## ScSbSeTe2, sheet
LDA results
electron affinity χ: 4.58 eV

## monoclinic Hf$_3$S$_5$Se$_5$Zr$_2$ in Cm, 2D slab, 1 ML
sX-LDA results
electron affinity χ: 5.35 eV

## (110)-oriented monoclinic NiPtSb$_4$ surface in P2/m, film 6.3 angstroms in thickness
HSE06 results
electron affinity χ: 4.43 eV

## monoclinic S$_3$TeW$_2$ in C2/m, 2D slab, 1 ML
rVV10 results
remark: doubtful
electron affinity χ: 4.43 eV